Simulation summary

crystal & case & functional & remark & result \\
\hline
amorphous In-Ga-Zn-O (In:Ga:Zn = 3:2:1) & O atom (bonded to 1 In, 2 Ga and 1 Zn; 2.45 Å from the defect) at interstitial H (charge -1; as H on metal; nearest metals Ga at 1.7 Å, In at 2.1 Å, In at 2.1 Å, In at 2.9 Å and Ga at 3.2 Å) & r2SCAN meta-GGA & such values missed their lab check; a learned potential made the glass; usually not the lowest form at this charge & oxygen-17 quadrupolar coupling C_Q 2.42 MHz; asymmetry parameter of the nuclear quadrupole interaction 0.13 \\
amorphous Ga-Zn oxide (Ga:Zn = 5:1) & O atom (bonded to 2 Ga and 1 Zn; 3.62 Å from the defect) at an O vacancy (charge +2; the missing O was bonded to 3 Ga; nearest metals Ga at 1.8 Å, Ga at 2.4 Å, Ga at 2.6 Å, Ga at 2.9 Å and Ga at 3.3 Å) & r2SCAN meta-GGA & such values missed their lab check; a learned potential made the glass; includes a lasting rearrangement of the glass & oxygen-17 quadrupolar coupling C_Q 5.35 MHz; asymmetry parameter of the nuclear quadrupole interaction 0.62 \\
amorphous Ga2O3 & O atom (bonded to 3 Ga; 3.62 Å from the defect) at an O vacancy (charge +2; the missing O was bonded to 3 Ga; nearest metals Ga at 1.4 Å, Ga at 2.0 Å, Ga at 2.3 Å, Ga at 2.7 Å and Ga at 3.3 Å) & HSE06 on r2SCAN geometries & such values missed their lab check; a learned potential made the glass & oxygen-17 quadrupolar coupling C_Q 4.58 MHz \\
amorphous In-Ga-Zn oxide (In:Ga:Zn = 1:4:1) & O atom (bonded to 3 Ga; 2.77 Å from the defect) at an O vacancy (charge 0; the missing O was bonded to 1 In and 3 Ga; nearest metals Ga at 1.5 Å, Ga at 2.0 Å, Ga at 2.4 Å, In at 2.5 Å and Ga at 3.2 Å) & r2SCAN meta-GGA & such values missed their lab check; a learned potential made the glass & oxygen-17 quadrupolar coupling C_Q 5.23 MHz; asymmetry parameter of the nuclear quadrupole interaction 0.21 \\
amorphous In-Ga-Zn oxide (In:Ga:Zn = 4:1:1) & O atom (bonded to 3 In and 1 Ga; 3.15 Å from the defect) at an O vacancy (charge 0; the missing O was bonded to 4 In; nearest metals In at 1.8 Å, In at 2.1 Å, In at 2.2 Å, In at 2.8 Å and In at 3.5 Å) & HSE06 on r2SCAN geometries & such values missed their lab check; a learned potential made the glass; includes a lasting rearrangement of the glass & oxygen-17 quadrupolar coupling C_Q -4.14 MHz \\
amorphous In-Ga mixed oxide with a molar In-to-Ga ratio of 1:5 & O atom (bonded to 1 In and 2 Ga; 2.98 Å from the defect) at interstitial H (charge -1; as a hydroxyl; nearest metals Ga at 2.2 Å, Ga at 2.3 Å, In at 2.7 Å, Ga at 3.3 Å and Ga at 3.6 Å) & r2SCAN meta-GGA & such values missed their lab check; a learned potential made the glass; the structure isn't a minimum in HSE06; it may ionize in a larger cell; metals trap two of the electrons, and in HSE06 such forms are almost never as stable as charge +1 & oxygen-17 quadrupolar coupling C_Q 5.11 MHz; asymmetry parameter of the nuclear quadrupole interaction 0.22 \\
InGaZnO₄ in a low-density amorphous state at 5.24 g/cm³ & O atom (bonded to 2 Ga and 1 Zn; 2.99 Å from the defect) at an O vacancy holding two H (charge 0; as two H on metals; the missing O was bonded to 1 In, 1 Ga and 1 Zn; nearest metals Ga at 1.7 Å, Zn at 2.0 Å, In at 2.6 Å, Zn at 3.0 Å and In at 3.6 Å) & r2SCAN meta-GGA & such values missed their lab check; a learned potential made the glass; includes a lasting rearrangement of the glass & oxygen-17 quadrupolar coupling C_Q 5.02 MHz; asymmetry parameter of the nuclear quadrupole interaction 0.48 \\
amorphous In-Ga-Zn-O (In:Ga:Zn = 2:3:1) & O atom (bonded to 3 In and 1 Zn; 2.74 Å from the defect) at an O vacancy (charge 0; the missing O was bonded to 2 In, 1 Ga and 1 Zn; nearest metals Zn at 1.6 Å, Ga at 1.7 Å, In at 2.4 Å, In at 2.6 Å and In at 3.5 Å) & HSE06 on r2SCAN geometries & such values missed their lab check; a learned potential made the glass & oxygen-17 quadrupolar coupling C_Q -4.87 MHz \\
amorphous In-Ga mixed oxide with a molar In-to-Ga ratio of 1:1 & O atom (bonded to 2 In and 2 Ga; 2.89 Å from the defect) at an O vacancy (charge 0; the missing O was bonded to 3 Ga; nearest metals Ga at 1.4 Å, Ga at 1.9 Å, Ga at 2.3 Å, In at 3.4 Å and Ga at 3.7 Å) & LAK on r2SCAN geometries & such values missed their lab check; a learned potential made the glass & oxygen-17 quadrupolar coupling C_Q 3.48 MHz \\
amorphous In-Ga mixed oxide with a molar In-to-Ga ratio of 2:1 & O atom (bonded to 2 In and 1 Ga; 3.69 Å from the defect) at interstitial H (charge +1; as a hydroxyl; nearest metals In at 2.4 Å, In at 2.4 Å, In at 3.0 Å, Ga at 3.1 Å and Ga at 3.1 Å) & HSE06 on r2SCAN geometries & such values missed their lab check; a learned potential made the glass; the sign means little, as η is near 1 & oxygen-17 quadrupolar coupling C_Q 4.98 MHz \\
amorphous In-Ga mixed oxide with a molar In-to-Ga ratio of 1:2 & O atom (bonded to 2 In and 1 Ga; 2.33 Å from the defect) at an O vacancy (charge +2; the missing O was bonded to 2 In and 1 Ga; nearest metals Ga at 2.1 Å, In at 2.2 Å, In at 2.4 Å, Ga at 2.9 Å and Ga at 3.4 Å) & LAK on r2SCAN geometries & such values missed their lab check; a learned potential made the glass & oxygen-17 quadrupolar coupling C_Q 6.26 MHz \\
amorphous In-Zn oxide (In:Zn = 1:3) & O atom (bonded to 1 In and 3 Zn at 1.96 to 2.14 Å), defect-free, quenched sample 7 & LAK on r2SCAN geometries & such values missed their lab check; a learned potential made the glass & oxygen-17 quadrupolar coupling C_Q 1.58 MHz \\
amorphous Ga-Zn oxide (Ga:Zn = 1:1) & O atom (bonded to 2 Ga and 1 Zn; 3.11 Å from the defect) at interstitial H (charge -1; as a hydroxyl; nearest metals Ga at 2.3 Å, Zn at 2.4 Å, Zn at 2.6 Å, Zn at 2.7 Å and Zn at 2.9 Å) & LAK on r2SCAN geometries & such values missed their lab check; a learned potential made the glass; metals trap two of the electrons & oxygen-17 quadrupolar coupling C_Q 4.72 MHz \\
amorphous In-Zn oxide (In:Zn = 1:1) & O atom (bonded to 3 In and 1 Zn at 1.93 to 2.62 Å), defect-free, quenched sample 7 & r2SCAN with semicore states & such values missed their lab check; a learned potential made the glass & oxygen-17 quadrupolar coupling C_Q -3.15 MHz \\
amorphous In-Ga-Zn-O (In:Ga:Zn = 1:2:1) & O atom (bonded to 1 In and 3 Zn; 3.89 Å from the defect) at interstitial H (charge +1; as a hydroxyl; nearest metals Ga at 2.3 Å, In at 2.6 Å, Ga at 2.8 Å, Ga at 2.8 Å and Ga at 2.9 Å) & HSE06 on r2SCAN geometries & such values missed their lab check; a learned potential made the glass & oxygen-17 quadrupolar coupling C_Q -2.62 MHz \\
amorphous In-Zn mixed oxide with a molar In-to-Zn ratio of 5:1 & O atom (bonded to 3 In; 3.76 Å from the defect) at interstitial H (charge +1; as a hydroxyl; nearest metals In at 2.6 Å, In at 2.8 Å, In at 2.9 Å, In at 2.9 Å and In at 3.1 Å) & LAK on r2SCAN geometries & such values missed their lab check; a learned potential made the glass & oxygen-17 quadrupolar coupling C_Q 4.30 MHz \\
amorphous In-Ga-Zn-O (In:Ga:Zn = 1:3:2) & O atom (bonded to 1 In and 2 Ga; 3.69 Å from the defect) at an O vacancy holding one H (charge +1; as H on metal; the missing O was bonded to 2 Ga and 1 Zn; nearest metals Ga at 1.8 Å, Zn at 2.0 Å, Ga at 2.8 Å, Zn at 3.3 Å and Ga at 3.5 Å) & r2SCAN meta-GGA & such values missed their lab check; a learned potential made the glass; includes a lasting rearrangement of the glass & oxygen-17 quadrupolar coupling C_Q 5.19 MHz; asymmetry parameter of the nuclear quadrupole interaction 0.77 \\
amorphous Ga-Zn mixed oxide with a molar Ga-to-Zn ratio of 1:2 & O atom (neighbours Zn at 1.89 Å (which has 4 O), Zn at 1.92 Å (4 O), Zn at 2.00 Å (4 O), Zn at 2.13 Å (3 O); 3.31 Å from the defect) at an O vacancy (charge 0; the missing O was bonded to 1 Ga and 2 Zn; nearest metals Zn at 1.6 Å, Zn at 1.6 Å, Ga at 1.6 Å, Zn at 3.3 Å and Zn at 3.4 Å) & HSE06 on r2SCAN geometries & such values missed their lab check; a learned potential made the glass; the sign means little, as η is near 1 & oxygen-17 quadrupolar coupling C_Q -1.34 MHz; asymmetry parameter of the nuclear quadrupole interaction 0.99 \\
amorphous Ga-Zn oxide (Ga:Zn = 2:1) & O atom (neighbours Ga at 1.81 Å (which has 4 O), Ga at 1.81 Å (4 O); 2.63 Å from the defect) at an O vacancy with one H 3.4 Å away (charge +1; as H on metal; the missing O was bonded to 2 Ga and 1 Zn; the metals nearest to the vacant site are Ga at 1.7 Å, Ga at 2.0 Å, Zn at 2.1 Å, Ga at 3.3 Å and Zn at 3.4 Å) & r2SCAN meta-GGA & such values missed their lab check; a learned potential made the glass; the sign means little, as η is near 1 & oxygen-17 quadrupolar coupling C_Q -5.00 MHz; asymmetry parameter of the nuclear quadrupole interaction 0.93 \\
amorphous In-Zn mixed oxide with a molar In-to-Zn ratio of 1:2 & O atom (bonded to 1 In and 3 Zn; 3.65 Å from the defect) at an O vacancy (charge 0; the missing O was bonded to 5 Zn; nearest metals Zn at 1.7 Å, Zn at 1.8 Å, Zn at 2.0 Å, Zn at 2.1 Å and Zn at 2.5 Å) & HSE06 on r2SCAN geometries & such values missed their lab check; a learned potential made the glass; it may ionize in a larger cell & oxygen-17 quadrupolar coupling C_Q -1.18 MHz \\
amorphous In-Ga-Zn-O (In:Ga:Zn = 5:1:6) & O atom (bonded to 2 In and 1 Zn; 2.61 Å from the defect) at an O vacancy with one H 2.7 Å away (charge -1; as H on metal; the missing O was bonded to 1 In, 1 Ga and 1 Zn; the metals nearest to the vacant site are Ga at 1.6 Å, Zn at 1.7 Å, In at 2.3 Å, Zn at 3.2 Å and Zn at 3.7 Å) & HSE06 on r2SCAN geometries & such values missed their lab check; a learned potential made the glass; it may ionize in a larger cell; metals trap two of the electrons, and in HSE06 such forms are almost never as stable as charge +1 & oxygen-17 quadrupolar coupling C_Q 1.98 MHz \\
amorphous In-Zn oxide (In:Zn = 1:5) & O atom (bonded to 4 Zn; 3.78 Å from the defect) at an O vacancy (charge 0; the missing O was bonded to 1 In and 3 Zn; nearest metals Zn at 1.6 Å, Zn at 2.1 Å, Zn at 2.3 Å, In at 2.6 Å and Zn at 3.3 Å) & r2SCAN meta-GGA & such values missed their lab check; a learned potential made the glass & oxygen-17 quadrupolar coupling C_Q 1.32 MHz; asymmetry parameter of the nuclear quadrupole interaction 0.78 \\
amorphous In-Ga-Zn oxide (In:Ga:Zn = 1:1:4) & O atom (bonded to 1 In, 1 Ga and 2 Zn; 2.82 Å from the defect) at an O vacancy holding one H (charge -1; as H on metal; the missing O was bonded to 1 Ga and 2 Zn; nearest metals Ga at 1.6 Å, Zn at 1.7 Å, Zn at 2.3 Å, Zn at 3.1 Å and Zn at 3.2 Å) & r2SCAN meta-GGA & such values missed their lab check; a learned potential made the glass; metals trap two of the electrons, and in HSE06 such forms are almost never as stable as charge +1; the sign means little, as η is near 1 & oxygen-17 quadrupolar coupling C_Q -2.60 MHz; asymmetry parameter of the nuclear quadrupole interaction 0.97 \\
amorphous In-Ga-Zn oxide (In:Ga:Zn = 10:1:1) & O atom (bonded to 3 In at 2.00 to 2.12 Å), defect-free, quenched sample 7 & LAK on r2SCAN geometries & such values missed their lab check; a learned potential made the glass & oxygen-17 quadrupolar coupling C_Q 4.41 MHz \\